Computed values

* Cd2(OH)3Cl (Pnma): DFT (r2SCAN) average atomic basin volume of cadmium from Bader analysis 15.4 Å³, average atomic basin volume of oxygen from Bader analysis 16.9 Å³, average atomic basin volume of hydrogen from Bader analysis 3.1 Å³, average atomic basin volume of chlorine from Bader analysis 32.8 Å³
* strontium cobalt germanide (SrCoGe2) (Cmcm): DFT (r2SCAN) average atomic basin volume of strontium from Bader analysis 18.0 Å³, average atomic basin volume of cobalt from Bader analysis 15.4 Å³, average atomic basin volume of germanium from Bader analysis 22.7 Å³
* cesium rubidium manganese hydride (Cs2RbMnH6) (I4/mmm): DFT (r2SCAN) average atomic basin volume of cesium from Bader analysis 37.7 Å³, average atomic basin volume of rubidium from Bader analysis 27.6 Å³, average atomic basin volume of manganese from Bader analysis 11.9 Å³, average atomic basin volume of hydrogen from Bader analysis 12.8 Å³
* C17H13BrN4O2S (P-1): r²SCAN+rVV10 average atomic basin volume of carbon from Bader analysis 9.6 Å³, average atomic basin volume of hydrogen from Bader analysis 5.6 Å³, average atomic basin volume of oxygen from Bader analysis 16.7 Å³, average atomic basin volume of nitrogen from Bader analysis 14.2 Å³, average atomic basin volume of sulfur from Bader analysis 24.1 Å³, average atomic basin volume of bromine from Bader analysis 35.7 Å³
* lanthanum platinum silicide (La3Pt7Si4) (C2/m): DFT (r2SCAN) average atomic basin volume of lanthanum from Bader analysis 18.9 Å³, average atomic basin volume of platinum from Bader analysis 21.6 Å³, average atomic basin volume of silicon from Bader analysis 12.8 Å³
* ilmenite-type TlSbO3 (R-3): r²SCAN+rVV10 average atomic basin volume of thallium from Bader analysis 30.3 Å³, average atomic basin volume of antimony from Bader analysis 9.2 Å³, average atomic basin volume of oxygen from Bader analysis 15.0 Å³
* Y3RuBi intermetallic (P2_1/m): r²SCAN+rVV10 average atomic basin volume of yttrium from Bader analysis 19.5 Å³, average atomic basin volume of ruthenium from Bader analysis 30.1 Å³, average atomic basin volume of bismuth from Bader analysis 47.0 Å³
* K2MgU3O11 (R-3c): DFT (r2SCAN) average atomic basin volume of potassium from Bader analysis 18.9 Å³, average atomic basin volume of magnesium from Bader analysis 5.0 Å³, average atomic basin volume of uranium from Bader analysis 13.9 Å³, average atomic basin volume of oxygen from Bader analysis 14.5 Å³
* TiTaPd4 intermetallic (P4/mmm): DFT (r2SCAN) average atomic basin volume of titanium from Bader analysis 9.8 Å³, average atomic basin volume of tantalum from Bader analysis 12.9 Å³, average atomic basin volume of palladium from Bader analysis 17.6 Å³
* Y5IrIn4 intermetallic (P4/mmm): DFT (r2SCAN) average atomic basin volume of yttrium from Bader analysis 17.5 Å³, average atomic basin volume of iridium from Bader analysis 29.2 Å³, average atomic basin volume of indium from Bader analysis 33.7 Å³
* sodium plutonium zirconium sulfide (Na3Pu2ZrS6) (C2/m): DFT (r2SCAN) average atomic basin volume of sodium from Bader analysis 9.3 Å³, average atomic basin volume of plutonium from Bader analysis 20.7 Å³, average atomic basin volume of zirconium from Bader analysis 13.4 Å³, average atomic basin volume of sulfur from Bader analysis 31.4 Å³
* Gd5C6Cl3 (C2/m): DFT (r2SCAN) average atomic basin volume of gadolinium from Bader analysis 16.6 Å³, average atomic basin volume of carbon from Bader analysis 14.2 Å³, average atomic basin volume of chlorine from Bader analysis 30.2 Å³
* In2RuI8 (C2/m): r²SCAN+rVV10 average atomic basin volume of indium from Bader analysis 21.7 Å³, average atomic basin volume of ruthenium from Bader analysis 16.9 Å³, average atomic basin volume of iodine from Bader analysis 45.9 Å³
* RbNp2Cl8 (P-1): r²SCAN+U average atomic basin volume of rubidium from Bader analysis 27.5 Å³, average atomic basin volume of neptunium from Bader analysis 19.0 Å³, average atomic basin volume of chlorine from Bader analysis 28.4 Å³
* C15H22O2 (P2_1): r²SCAN+rVV10 average atomic basin volume of carbon from Bader analysis 8.3 Å³, average atomic basin volume of hydrogen from Bader analysis 6.5 Å³, average atomic basin volume of oxygen from Bader analysis 17.9 Å³
* CaCuTeO5 (C2/c): r²SCAN+U average atomic basin volume of calcium from Bader analysis 12.3 Å³, average atomic basin volume of copper from Bader analysis 11.1 Å³, average atomic basin volume of tellurium from Bader analysis 8.5 Å³, average atomic basin volume of oxygen from Bader analysis 13.6 Å³